compound  space group  method  surface energy γ [J m⁻²]
orthorhombic Ba$_{2}$MgO$_{3}$(110) surface  Immm  r2SCAN  0.33
monoclinic AlBaLiMg$_{2}$N$_{4}$Sr(001) surface  P2$_{1}$/m  r2SCAN  0.83